DFT results

| compound | system | functional | remark | Fermi level above the amorphous Si<sub>3</sub>N<sub>4</sub> VBM at which charge states 0 and -1 have equal formation energy [eV] | E<sub>C</sub> − E<sub>t</sub> (0/-1, a-Si<sub>3</sub>N<sub>4</sub>) [eV] | Fermi level above the amorphous SiO<sub>2</sub> VBM at which charge states 0 and -1 have equal formation energy [eV] | E<sub>C</sub> − E<sub>t</sub> (0/-1, a-SiO<sub>2</sub>) [eV] |
|---|---|---|---|---|---|---|---|
| C on Si's site near the interface of SiO2 on Si3N4 | 1.8 Å into the amorphous SiO2 from interface 2, at a site bonded to 1 N + 3 O | DFT-HSE06 | one site in one model; one charge is only metastable; includes a wider rearrangement of the stack; its depth differs with its charge; this method missed its lab check | 5.57 | -1.13 | 7.91 | -0.44 |